[ωB97X-D3(BJ)] transition state of the gas-phase reaction Al(CH3CH(CH3)O)(CH3)2 + SiCl(OSiH3)3 → Al(CH3CH(CH3)O)(CH3)Cl + Si(CH3)(OSiH3)3, singlet path; second reactant: a molecular model of a chloride; surface modeled: silica (remark: another of the model's groups binds in the highest saddle, which may lie too low): distance between the Al and C atoms of the bond being broken = 2.54 Å, Al-C Mayer bond order (breaking bond) = 0.23, distance between the Si and Cl atoms of the bond being broken = 2.42 Å, Si-Cl Mayer bond order (breaking bond) = 0.66, forming Al–Cl bond length = 3.20 Å, Mayer bond order of the incipient Al···Cl bond = 0.11
[ωB97X-D3(BJ)] the reactant complex of the gas-phase ligand exchange MoHCp(CO)3 + AlCl3 → MoHCl(CO)3 + AlCpCl2, singlet: separation of the aluminum and carbon atoms between which the reaction forms a bond = 3.36 Å, Mayer bond order of the Al–C bond formed in the reaction = 0.00
[ωB97X-D3(BJ)] gas-phase insertion reaction of SiHCl with Al(CH3)2Cl giving Al(SiHClCH3)(CH3)Cl: Al–C distance in the product (broken bond) = 3.63 Å, Mayer bond order (MBO) of the cleaved Al–C bond in the product = 0.00, r(Al–Si) for the bond formed in the product = 2.43 Å, Mayer bond order of the product's new aluminum–silicon bond = 0.88, r(Si–C) for the bond formed in the product = 1.87 Å, Mayer bond order of the product's new silicon–carbon bond = 1.13
[ωB97X-D3(BJ)] gaseous AlMe2(iPr-amd)⁺, doublet, cation of: (N,N'-diisopropylacetamidinato)dimethylaluminium: central atom–ligand distance d(Al–C) = 1.935 Å, central atom–ligand distance d(Al–N) = 2.034 Å, C–Al–C angle = 131 degrees, narrowest C–Al–N angle = 110 degrees, maximum C–Al–N valence angle = 111 degrees, N–Al–N angle = 64 degrees